Simulation summary

GaAlN2 (space group I-42d) / r2SCAN / number of electrons in occupied 2p states per N atom 4.4 / occupied N 2p band center relative to the valence band maximum -2.44 eV
cubic ZrFeCoAl (space group No. 216) / r2SCAN / number of electrons in occupied 4d states per Zr atom 3.3 / Zr 4d-band center vs. E_F (occupied states) -2.31 eV / number of electrons in occupied 3d states per Fe atom 6.9 / Fe 3d-band center vs. E_F (occupied states) -1.63 eV / number of electrons in occupied 3d states per Co atom 7.9 / Co 3d-band center vs. E_F (occupied states) -1.89 eV